DFT results

According to ωB97M-V//ωB97X-D3(BJ), electron-attachment-induced CH3 loss from gas-phase CH3OO giving O2⁻ (parent molecule: methylperoxyl radical) (remark: not checked against measurements) has a 0 K thermochemical limit for the reaction of 0.96 eV.

According to binary-encounter-Bethe (BEB) theory on Hartree-Fock orbitals with an ωB97M-V threshold, gaseous Ta(tBu)F4 (name: (tert-butyl)tetrafluorotantalum) (remark: not checked against measurements; Hartree-Fock's electronic state may differ from DFT's) has a total EI cross section (12 eV) of 0.212 Å², a total EI cross section (15 eV) of 0.736 Å², a total EI cross section (20 eV) of 3.17 Å², a total EI cross section (30 eV) of 8.60 Å², a total EI cross section (50 eV) of 14.0 Å² and a total EI cross section (70 eV) of 15.9 Å².

According to RPBE, W (No. 229) (sheared along [-1-11] on the (112) plane with hydrostatic pressure held at 4 GPa, remaining stresses relaxed, stress and strain referenced to the hydrostatically compressed crystal) has a Cauchy shear stress at 19.2% shear strain of 17.2 GPa and a Cauchy shear stress at 21% shear strain of 16.5 GPa.

At the r²SCAN level, F on O's site in amorphous Ga-Zn oxide (Ga:Zn = 1:1) (at an O site originally bonded to Ga at 1.83 Å, Ga at 1.84 Å, Zn at 1.98 Å) (remark: a learned potential made the glass; not checked against measurements; one site in one model) shows an O-vacancy filling reaction energy vs. ½F2 (q_empty = 0, q_filled = +1, EF at CBM, favorable below zero) of -4.07 eV and an O-vacancy filling reaction energy vs. ½F2 (q_empty = +2, q_filled = +1, EF at CBM, favorable below zero) of -5.41 eV.

At the r²SCAN+rVV10 level, the etch step (*O)2Si(OH)2 + H3PO4(g) → (*O)Si(OH)2(OPO(OH)2) + *OH (H3PO4 breaking the Si-O back bond; once the site has reacted with 1 H2O) on α-cristobalite SiO2(101) with 4.9 single silanols per nm² (1.63 nm² cell) (remark: this method missed its lab check on barriers; a higher saddle may lie on the way; the saddle may be that of another motion) shows an intrinsic barrier from the adsorbed state of 1.27 eV, an energy of the transition state relative to the isolated reactants of -0.27 eV and a reverse reaction barrier of 0.59 eV.

At the LAK on r²SCAN geometries level, a Zn atom (bonded to 4 O; 3.78 Å from the defect) at interstitial H (charge -1; as a hydroxyl; nearest metals Zn at 2.5 Å, Zn at 2.6 Å, Zn at 2.7 Å, Zn at 3.0 Å and Zn at 3.0 Å) in amorphous Ga-Zn oxide (Ga:Zn = 1:5) (remark: such values missed their lab check; a learned potential made the glass; it may ionize in a larger cell; metals trap two of the electrons, and in HSE06 such forms are almost never as stable as charge +1) shows a ⁶⁷Zn quadrupole coupling constant (C_Q) of -18.6 MHz.

According to r²SCAN, a Si dangling bond (backed by two Si and one Ge) with added H near the interface of SiO2 on Si0.75Ge0.25(110) strained to Si (0.9 Å deep in Si0.75Ge0.25, measured from interface 2) (remark: one site in one model; a lower structure may be missing; the same calculation in HSE06 missed its lab check) has a binding energy (positive if bound) relative to interstitial H 9.5 Å into the Si0.75Ge0.25 (Fermi level at the VBM of Si0.75Ge0.25) of 2.27 eV, a binding energy (positive if bound) relative to interstitial H 9.5 Å into the Si0.75Ge0.25 (Fermi level at mid-gap of Si0.75Ge0.25) of 2.55 eV and a binding energy (positive if bound) relative to interstitial H 9.5 Å into the Si0.75Ge0.25 (Fermi level at the CBM of Si0.75Ge0.25) of 2.28 eV.

According to HSE, a Mg atom occupying a B lattice site (Mg_B) in BN (No. 216) (remark: not checked against measurements) has a highest stable defect charge state of 1 e and a lowest stable defect charge state of -1 e.

At the r²SCAN level, an O atom (bonded to 3 Ga; to 4 Ga without the defect; 3.97 Å from the defect) at interstitial H (charge +1; as a hydroxyl; nearest metals Ga at 2.3 Å, Ga at 2.4 Å, Zn at 2.4 Å, Ga at 2.7 Å and Ga at 2.8 Å) in amorphous oxide of Ga and Zn in the atomic ratio 5:1 (remark: not checked against measurements; a learned potential made the glass; without the cell's charged background, about 0.2 eV higher per unit of positive charge; with the core hole its sign may differ) shows a ΔEB(O 1s, initial state) with respect to the pristine-film O average of 0.30 eV and an initial-state ΔBE(O 1s) vs. the same atom without the defect of 0.03 eV.

At the optB88-vdW//rev-vdW-DF2 level, splitting of chemisorbed SiH3Cl into adsorbed SiH3 and a chlorine adatom on Si-terminated WSi2(112) with the tetragonal structure (remark: the same calculation in rev-vdW-DF2 missed its lab check) shows an Ea from the adsorbed reactant of 0.34 eV and a TS energy vs. gas-phase reactant of -0.06 eV.

At the HSE level, O vacancy with added F near the amorphous HfO2/amorphous InGaZnO4 interface (distance from interface 1 into the amorphous HfO2: 1.1 Å) (remark: one site in one model; a nearby site is lower; a lower state of another sort isn't counted; a lower structure may be missing; includes a wider rearrangement of the stack; not checked against measurements) shows a binding energy relative to interstitial F 5.5 Å into amorphous HfO2, bound positive, Fermi level at the amorphous InGaZnO4 valence band edge of -0.63 eV, a binding energy of F relative to interstitial F at 5.5 Å into the amorphous HfO2, positive for bound, EF at the a-InGaZnO4 midgap of 1.99 eV and a binding energy (positive if bound) relative to interstitial F 5.5 Å into the amorphous HfO2, Fermi level at the CBM of amorphous InGaZnO4 of 3.09 eV.

At the RPBE//rev-vdW-DF2 level, the reaction Ta(NH3)Cl4* → Ta(HCl)(NH2)Cl3* on N-terminated ε-TaN(10-11) (remark: this method puts whole depositions too far uphill) shows a ΔE of reaction with adsorbates at infinite separation of 0.89 eV.